Calculated properties

Q: What does optB88-vdW give for C2H4N4 (space group P2_1/c) (under 1 GPa pressure)?
A: The reciprocal of the direction-averaged inverse hole effective mass is 5.644 m_e.

Q: What does r2SCAN give for RbSeO2F (space group P2_1/m) (remark: doubtful)?
A: The reciprocal of the direction-averaged inverse hole effective mass is 3.954 m_e.

Task: estimate the SOGGA result for PbSnMgSe3 (space group P2_1/m).
Answer: reciprocal of the direction-averaged inverse hole effective mass 0.183 m_e

Task: estimate the WC result for Al4Ti3O12 (space group R-3).
Answer: reciprocal of the direction-averaged inverse hole effective mass 1.090 m_e

Task: estimate the LDA result for CsScSSe (space group R3m).
Answer: reciprocal of the direction-averaged inverse hole effective mass 0.411 m_e, isotropic shear modulus μ (Hill approximation) 31.72 GPa, Hill-averaged Young's modulus 79.44 GPa, elastic stiffness coefficient c11 91.73 GPa and elastic stiffness coefficient c12 27.61 GPa

Q: What does mTASK give for CdHgS2 (space group Pna2_1) (under biaxial strain of -1.5% in the (001) plane)?
A: The reciprocal of the direction-averaged inverse hole effective mass is 0.389 m_e.

Q: What does r2SCAN+D3(BJ) give for C4H7BrINS2 (space group Cc) ([100] axis strained by -4.5%, remaining dimensions unchanged)?
A: The reciprocal of the direction-averaged inverse hole effective mass is 1.901 m_e.

Q: What does rev-vdW-DF2 give for Ga7AlTe2Se6 (space group P3m1) (uniaxial strain ∥ [1-100]: +1%)?
A: The reciprocal of the direction-averaged inverse hole effective mass is 0.165 m_e, the strain energy is 0.524 meV per atom and the tension-positive uniaxial stress is 0.758 GPa.